Q: What does rVV10 give for Ge3Se2SnTe2 in Pm, no. 6?
A: The lattice parameter a is 4.614 Å, the b lattice parameter is 4.183 Å, the c-axis lattice parameter is 11.80 Å, the ρ is 5.468 g cm⁻³, the mean nearest-neighbor separation is 2.741 Å and the conventional unit cell angle β is 90.84 degrees.

Task: estimate the r2SCAN result for Al2Ga4P3As3 in P1 (-3% uniaxial strain along [010]).
Answer: lattice parameter a 6.816 Å, b lattice parameter 6.612 Å, c-axis lattice parameter 6.859 Å, ρ 4.246 g cm⁻³, mean nearest-neighbor separation 2.372 Å and minimum distance from As to its nearest neighbors 2.401 Å

Task: estimate the PBEsol result for Co4HfSi4Zr in C2/m, no. 12 (-3% uniaxial strain along [100]).
Answer: lattice parameter a 9.962 Å, b lattice parameter 3.742 Å, c-axis lattice parameter 7.445 Å, ρ 7.897 g cm⁻³, mean nearest-neighbor separation 2.332 Å and minimum distance from Co to its nearest neighbors 2.202 Å

Task: estimate the r2SCAN result for AlGa2N4Y in I-4, no. 82 (-1.6% uniaxial strain along [001]).
Answer: lattice parameter a 4.723 Å, c-axis lattice parameter 9.025 Å, ρ 5.138 g cm⁻³, mean nearest-neighbor separation 1.969 Å, minimum distance from N to its nearest neighbors 1.915 Å and largest N–ligand distance in the first coordination shell 2.218 Å

Q: What does PBEsol give for AgRu in Cmmm, no. 65 (at 6 GPa)?
A: The lattice parameter a is 2.738 Å, the b lattice parameter is 4.518 Å, the c-axis lattice parameter is 4.747 Å, the ρ is 11.81 g cm⁻³, the mean nearest-neighbor separation is 2.642 Å and the minimum distance from Ru to its nearest neighbors is 2.642 Å.

Task: estimate the PBE result for ordered Mg0.5Zn0.5O in Pmn21, no. 31.
Answer: lattice parameter a 3.301 Å, b lattice parameter 5.672 Å, c-axis lattice parameter 5.241 Å, ρ 4.119 g cm⁻³, mean nearest-neighbor separation 1.990 Å and minimum distance from Zn to its nearest neighbors 1.998 Å

Q: What does PBEsol give for ordered Sn0.5Si0.5O2 in P2, no. 3 (+1% biaxial strain in the (001) plane)?
A: The lattice parameter a is 5.810 Å, the b lattice parameter is 5.035 Å, the c-axis lattice parameter is 9.274 Å, the ρ is 3.873 g cm⁻³, the mean nearest-neighbor separation is 1.716 Å and the minimum distance from O to its nearest neighbors is 1.614 Å.

Q: What does PBE give for GeO7SiY2 in Cm, no. 8 (-1% uniaxial strain along [001])?
A: The lattice parameter a is 6.998 Å, the b lattice parameter is 9.190 Å, the c-axis lattice parameter is 4.845 Å, the ρ is 4.258 g cm⁻³, the mean nearest-neighbor separation is 1.794 Å and the minimum distance from Si to its nearest neighbors is 1.644 Å.

Q: What does PBEsol give for NiPdSi2 in P21/m, no. 11 (+0.5% biaxial strain in the (001) plane)?
A: The lattice parameter a is 5.348 Å, the b lattice parameter is 3.433 Å, the c-axis lattice parameter is 5.789 Å, the ρ is 6.915 g cm⁻³, the mean nearest-neighbor separation is 2.328 Å and the minimum distance from Pd to its nearest neighbors is 2.430 Å.

Q: What does PBEsol give for CoNi4Si10 in C2/m, no. 12 (-1% biaxial strain in the (001) plane)?
A: The lattice parameter a is 12.47 Å, the b lattice parameter is 3.764 Å, the c-axis lattice parameter is 9.290 Å, the ρ is 4.996 g cm⁻³, the mean nearest-neighbor separation is 2.299 Å and the minimum distance from Ni to its nearest neighbors is 2.302 Å.

Q: What does PBEsol give for tetragonal perovskite BaO3Ti (at 8 GPa)?
A: The lattice parameter a is 3.928 Å, the c-axis lattice parameter is 3.942 Å, the ρ is 6.367 g cm⁻³ and the mean nearest-neighbor separation is 2.098 Å.
Experimentally, BaO3Ti (P4mm) at ambient pressure has a density of 6.08 g/cm³. Experimentally, BaO3Ti (tetragonal, P4mm) at ambient pressure has a = 3.995, c = 4.034 Å (phase stable 278-393 K).

Q: What does PBE+U give for AlEu2Hg6 in C2/m, no. 12?
A: The lattice parameter a is 10.45 Å, the b lattice parameter is 8.287 Å, the c-axis lattice parameter is 11.38 Å and the conventional unit cell angle β is 93.10 degrees.

Q: What does PBEsol give for AsSbSnZn in R3m, no. 160?
A: The lattice parameter a is 4.258 Å, the c-axis lattice parameter is 21.18 Å, the ρ is 5.702 g cm⁻³, the mean nearest-neighbor separation is 2.582 Å, the minimum distance from As to its nearest neighbors is 2.481 Å and the largest As–ligand distance in the first coordination shell is 2.593 Å.

Task: estimate the PBE result for Al2LaO6Sc in P4/mmm, no. 123.
Answer: lattice parameter a 3.740 Å, c-axis lattice parameter 7.470 Å, ρ 5.305 g cm⁻³, mean nearest-neighbor separation 2.005 Å, minimum distance from O to its nearest neighbors 1.804 Å and largest O–ligand distance in the first coordination shell 1.931 Å

Task: estimate the PBEsol result for HgTe in P3221 (-0.75% uniaxial strain along [1-100]).
Answer: lattice parameter a 4.489 Å, c-axis lattice parameter 10.19 Å, ρ 9.148 g cm⁻³, mean nearest-neighbor separation 2.746 Å, minimum distance from Hg to its nearest neighbors 2.746 Å and largest Hg–ligand distance in the first coordination shell 3.105 Å
In the lab, unstrained HgTe (zincblende, F-43m) shows a density of 8.2 g/cm³.

Task: estimate the PBEsol result for CN8Si5 in I-4, no. 82 (-0.5% uniaxial strain along [001]).
Answer: lattice parameter a 6.380 Å, c-axis lattice parameter 6.133 Å, ρ 3.519 g cm⁻³, mean nearest-neighbor separation 1.645 Å, minimum distance from C to its nearest neighbors 1.530 Å and largest C–ligand distance in the first coordination shell 1.530 Å